Calculated properties

Task: estimate the r²SCAN+D3(BJ) result for CO2 (Pnma) (at 3 GPa) (remark: doubtful).
Answer: lowest zone-center optical phonon frequency (negative if imaginary) 61.79 1/cm

Task: estimate the PBEsol result for NaZnSeH (R-3m) (-0.75% biaxial strain in the (11-20) plane).
Answer: lowest zone-center optical phonon frequency (negative if imaginary) 49.50 1/cm, direction-averaged optical dielectric constant 5.242 and long-wavelength index of refraction (isotropic average) 2.289

Task: estimate the r²SCAN result for YNi2Al3 (P6/mmm) (on the lattice of YPd2Al3).
Answer: lowest zone-center optical phonon frequency (negative if imaginary) 109.3 1/cm

Q: What does PET-OMAD-S (machine-learned potential) give for Ca2Pt3Rh (R-3m)?
A: The lowest zone-center optical phonon frequency (negative if imaginary) is 68.67 1/cm.